Computed values

The (11-20) surface of LaYO3 [P-3m1] (5.7 Å film) was studied in PBEsol, where its ionization energy equals 3.87 eV.

the (100) tetragonal GaAlP2 surface [No. 115] (t_film = 17.5 Å) was studied in SCAN, where its ionization energy equals 5.78 eV.

the (11-20) rhombohedral Al4P2AsSb surface [No. 160] (t_film = 10.1 Å) was studied in LDA, where its ionization energy equals 5.20 eV.

the (11-20) rhombohedral TiBi2AlO6 surface [No. 148] (t_film = 11.1 Å) was studied in LDA, where its ionization energy equals 5.04 eV.

The (001) surface of galena (PbS) [No. 225] (t_film = 14.8 Å) was studied in PBEsol, where its ionization energy equals 4.27 eV. In the lab, PbS (Fm-3m) shows an ionisation energy of 5 eV (photoemission threshold).

Within PBE, P substituting for Te in a sheet of PtTe2 (4.17% P) is found to have an ionization energy of 4.62 eV.

Within LDA, the (010) surface of monoclinic ZrO2 [P21/c] (10.4 Å film) is found to have an ionization energy of 3.92 eV.

Within PBE+D3, the (100) orthorhombic In4GaP2As3 surface [No. 44] (t_film = 8.5 Å) is found to have an ionization energy of 5.01 eV.

The (001) surface of NaMgF3 [Pnma] (5.3 Å film) was studied in HSE06@PBE, where its ionization energy equals 9.59 eV.

the (110) orthorhombic SnSeS surface [No. 74] (t_film = 5.3 Å) was studied in PBE, where its ionization energy equals 5.64 eV.

Within HSE06, the (001) surface of NaLuO2 [I41/amd] (5.0 Å film) is found to have an ionization energy of 5.60 eV.

A freestanding sheet of monoclinic WMoS2Se2 [No. 6] (2-layer) was studied in r2SCAN+D3(BJ) (remark: doubtful), where its ionization energy equals 5.94 eV.

A freestanding sheet of hexagonal H2CdO2 (4-layer) was studied in r2SCAN+D3(BJ), where its ionization energy equals 4.48 eV.

the (110) zinc blende CdSe surface [No. 216] (t_film = 11.0 Å) was studied in PBE, where its ionization energy equals 5.69 eV. In the lab, CdSe (wurtzite, P63mc) shows an ionisation energy of 6.62 eV ((110) face, photothreshold).

A freestanding sheet of hexagonal InTe [No. 194] (2-layer) was studied in LDA, where its ionization energy equals 5.29 eV.

Within PBEsol, the (001) surface of argutite (GeO2) (t_film = 4.4 Å) is found to have an ionization energy of 6.81 eV.

A neutral W vacancy in a sheet of WS2 (36-atom cell) was studied in PBEsol, where its ionization energy equals 5.57 eV.

The (001) surface of rock-salt AgCl [Fm-3m] (14.0 Å film) was studied in LDA, where its ionization energy equals 5.88 eV. In the lab, AgCl (Fm-3m) shows an ionisation energy of 6 eV (photoemission threshold).

the (101) tetragonal TlInTe2 surface (t_film = 10.9 Å) was studied in LDA, where its ionization energy equals 5.09 eV.

Within PBE, Br substituting for Cl in a sheet of ZrNCl (1 in 8) (remark: doubtful) is found to have an ionization energy of 6.74 eV.

Within MS2, a freestanding sheet of P-AuBr (4-layer) is found to have an ionization energy of 5.28 eV.

Within PBE0@PBE, Zn_Ga in a sheet of GaS (1 out of 18) (remark: doubtful) is found to have an ionization energy of 6.88 eV.

the (001) monoclinic SnGe2O6 surface [No. 15] (t_film = 10.6 Å) was studied in PBE, where its ionization energy equals 7.20 eV.

the (010) monoclinic InAlB2Sb4 surface [No. 8] (t_film = 10.1 Å) was studied in PBE+D3(BJ), where its ionization energy equals 4.49 eV.